NaLiSrBr4 (space group Cm)
functional: HSE06
remark: doubtful: it includes the strain energy of another functional's geometry
mixing energy relative to Li2SrBr4 and Na2SrBr4 in the C2/m structure: 12.14 meV per atom